Simulation summary

According to rev-vdW-DF2//r2SCAN+rVV10, the reaction N-H* + MoF6 → N-MoF5* + HF on amorphous Si2N2O slab bearing NH2 (1.7 nm⁻²), OH (3.4 nm⁻²) and NH (3.4 nm⁻²) (1.18 nm² surface unit cell) (remark: r2SCAN+rVV10 missed its lab check on barriers; its edge-sharing tetrahedra may be unusually reactive; one patch of a glass that a learned potential made; the slab has a lower form) has a TS energy relative to separated reactants of 0.08 eV. At the ωB97M-V//r2SCAN+rVV10 with a CCSD(T) cluster correction level, the reaction Cl* + Ge2H6 → H* + GeH2(GeH3)Cl on Cl/Si(100)-(2×1) at one Cl per dimer atom (1.18 nm² surface unit cell) (remark: r2SCAN+rVV10 missed its lab check on barriers) shows a TS energy relative to separated reactants of 1.35 eV.